With r2SCAN+U shifted to the HSE06 gap, we obtain for Bi2CoSnO6 (#14) a n∞ of 2.36, an electronic contribution to the dielectric constant of 5.58, an optical constant n at 589 nm of 2.46, an optical anisotropy Δn in the long-wavelength limit of 0.040, a Δn at 589 nm of 0.045 and an Abbe no. of 19. With r2SCAN shifted to the HSE06 gap, we obtain for BaGe2O5 (barium digermanate) (#64) an index of refraction for a-polarized light (589 nm) of 1.93, a refractive index nb at 589 nm of 1.93 and a refractive index nc at 589 nm of 1.90. With r2SCAN shifted to the HSE06 gap, we obtain for Na3B6O10Cl (#19) a direct absorption edge (α = 1 μm⁻¹) of 6.91 eV, a theoretical absorption onset relative to the band gap of 0.14 eV, a direct absorption edge (α = 10 μm⁻¹) of 8.05 eV, an α at 589 nm (direct transitions only) of 0.00 per μm and a maximum theoretical PV efficiency for a 0.5-micrometer-thick absorber (direct absorption only) of 0.0 %. With r²SCAN, we obtain for MgV4S8 (#216) a magnetic moment of 0.46 Bohr magnetons per atom. Calculations on YFeBN (#129) with r²SCAN yield a mean ε2 over 800–2500 nm (interband only, no Drude term) of 15. With r²SCAN, we obtain for Hf3Zr3NiBi2 (#189) a real relative permittivity (n² − k²) at 633 nm of 2.4 and an imaginary permittivity ε″ at 633 nm of 18. Calculations on KSr2PuCl8 (#10) with r2SCAN+rVV10 yield a cell volume per atom of 31.6 A^3/atom. With r²SCAN, we obtain for Ti2N2F (I4/mmm) a CIELAB lightness L* of 48, a CIE 1976 a* coordinate of 5, a colour coordinate b* of -3 and a C* of 6.